Computed values

crystal & symmetry & method & remark & result \\
\hline
Pb3V2O8 & R-3m & DFT-r2SCAN & - & calculated minimum direct band gap 3.43 eV \\
tetragonal MgSrKF$_{5}$ & P4/nmm, tetragonal & DFT-HSE06 & - & calculated minimum direct band gap 8.55 eV \\
monoclinic SnNa$_{3}$RbO$_{3}$ & P2$_{1}$, monoclinic & DFT-HSE06 & - & calculated minimum direct band gap 3.03 eV \\
orthorhombic PrAsTe & Pnma, orthorhombic & DFT-PBE & 4f levels left out & calculated minimum direct band gap 0.18 eV \\
tetragonal Zr$_{2}$Tm$_{2}$O$_{5}$Te$_{2}$ & I4/mmm, tetragonal & r2SCAN+rVV10 & 4f levels left out & calculated minimum direct band gap 1.12 eV \\
tetragonal VTiPb$_{2}$O$_{6}$ & I4mm, tetragonal & r2SCAN+U & - & calculated minimum direct band gap 1.84 eV \\
Li3CaSiN3 & P-1 & DFT-HSE06 & - & calculated minimum direct band gap 4.16 eV \\
monoclinic Mg$_{2}$PbF$_{6}$ & C2/m, monoclinic & DFT-HSE06 & - & calculated minimum direct band gap 6.49 eV; crystal density 4.67 g/cm^3; signed distance to the hull of all other phases (positive above) 19 meV atom⁻¹ \\